Simulation summary

Compound & Space group & System & Functional & Remark & Result \\
\hline
WCoGe(10$\bar{1}$0) surface & P$\bar{6}$2m & d$_{slab}$ = 10.4 Å & DFT-r2SCAN & doubtful: the cells may differ in a second way, such as a distortion that only some of them made, so their differences needn't come from the stated change & E$_{surf}$ 2.5 J m⁻² \\
Mg$_4$VO$_5$(001) surface & I4/m & d$_{slab}$ = 8.5 Å & DFT-HSE06 & not the ground state & E$_{vac}$ − E$_{CBM}$ 1.3 eV \\
KBiO$_2$ & C2/c & Sn atom occupying a Bi lattice site, site fraction 1/8 & DFT-r2SCAN & - & cell parameter a 7.863 Å; unit-cell edge length b 7.974 Å; c lattice constant 5.941 Å; mean distance between the dopant and its 4 nearest neighbours 2.101 Å; atomic volume change ΔΩ/Ω$_0$ -0.190 % \\
In3GaSe4 & R3m & Cd substituting for In (site 2 of 3), 1 in 12 & r²SCAN+D3(BJ) & - & cell parameter a 3.974 Å; c lattice constant 49.08 Å; mean distance between the dopant and its 4 nearest neighbours 2.657 Å; atomic volume change ΔΩ/Ω$_0$ -1.026 % \\
SrAg4Zn & P-6m2 & Pd substituting for Ag (8-fold site), 1 in 24 & DFT-HSE06 & - & DOS within ~0.4 eV of E$_F$ 0.359 states/eV per atom \\
Sc$_2$C (discandium carbide) & P$\bar{3}$m1 & (11$\bar{2}$0)-oriented surface, d$_{slab}$ = 9.9 Å & HSEsol & doubtful: it includes the strain energy of another functional's geometry & E$_{surf}$ 1.8 J m⁻² \\
La2YPt4Ga3 & C222 & Ge substituting for Ga (8-fold site), 1 in 9 & DFT-PBEsol & - & ΔE$_{sub}$ -0.2 eV \\
YRh$_2$PdGa$_4$(11$\bar{2}$0) surface & R$\bar{3}$m & d$_{slab}$ = 10.5 Å & DFT-r2SCAN & - & average nearest-neighbor distance 2.558 Å; geometric slab thickness excluding atomic radii 8.826 Å; minimum atomic pair distance r$_{min}$ 2.444 Å \\